First-principles data

* trigonal PbB2O3F2 in P31m, No. 157: r2SCAN (remark: signs depend on the cell's orientation) second-order NLO tensor element d11 2.07 pm/V, second-order NLO tensor element d33 1.99 pm/V, second-order NLO tensor element d31 0.51 pm/V
* monoclinic BaSrCa2Se4 in P2/m, No. 10: r2SCAN+rVV10 mean force-constant self-term for Ba 90 N/m, mean force-constant self-term for Sr 72 N/m, mean force-constant self-term for Ca 69 N/m, mean force-constant self-term for Se 76 N/m
* B2 ZrRu in Pm-3m, No. 221, n-type carriers: HSE06 + SOC absolute Seebeck coefficient S(T = 600 K) at doping level N = 1e+18 cm⁻³ 9 uV/K, absolute Seebeck coefficient S(T = 600 K) at doping level N = 1e+19 cm⁻³ 9 uV/K, absolute Seebeck coefficient S(T = 600 K) at doping level N = 1e+20 cm⁻³ 9 uV/K, absolute Seebeck coefficient S(T = 600 K) at doping level N = 1e+21 cm⁻³ 8 uV/K
* orthorhombic Ba4Ti3O10 in Fmm2, No. 42, n-type carriers: HSE06 + SOC absolute Seebeck coefficient S(T = 900 K) at doping level N = 1e+18 cm⁻³ -706 uV/K, absolute Seebeck coefficient S(T = 900 K) at doping level N = 1e+19 cm⁻³ -508 uV/K, absolute Seebeck coefficient S(T = 900 K) at doping level N = 1e+20 cm⁻³ -311 uV/K, absolute Seebeck coefficient S(T = 900 K) at doping level N = 1e+21 cm⁻³ -144 uV/K